| Crystal | Space group | Functional | Remark | Formation energy [eV/atom] | measured |
|---|---|---|---|---|---|
| Ti3GeO4 | Imm2 | LDA | doubtful: it includes the strain energy of another functional's geometry | -2.59 | - |
| Pd5PtFe2 | P4/mmm | PET-OMat-S (machine-learned potential) | - | -0.13 | - |
| Hf7NbN8 | C2/m | SevenNet-l3i5 (machine-learned potential) | - | -1.70 | - |
| NiZnInAs | P3m1 | LDA | doubtful: it includes the strain energy of another functional's geometry | -0.11 | - |
| CoCuIn | P3m1 | PBE | - | 0.29 | - |
| InPdAu2 | P3m1 | PBEsol | - | -0.10 | - |
| NbHfSe4 | P2/m | PBE+D3(BJ) | - | -1.05 | - |
| GaInY2O6 | P-3m1 | PBEsol | - | -2.39 | - |
| InScYN3 | P3m1 | PBEsol | - | -1.21 | - |
| HfNiGe | P4/nmm | PBE | - | -0.69 | - |
| AuIn2 | P-3m1 | PBE | doubtful: it includes the strain energy of another functional's geometry | -0.10 | AuIn2 (Fm-3m): formation enthalpy -18 kcal/mol (298.15 K) |
| Nb4S3Se5 | Cm | PBE+D3(BJ) | - | -0.97 | - |
| AlMnHg2O5 | Ima2 | PBE+U | - | -1.67 | - |
| SnNi4Dy | P6/mmm | PBE | - | -0.36 | - |
| SnNiCuPd | Pmn21 | rev-vdW-DF2 | - | -0.22 | - |
| Pt3Pd3Si2 | Pmmm | PBEsol | - | -0.45 | - |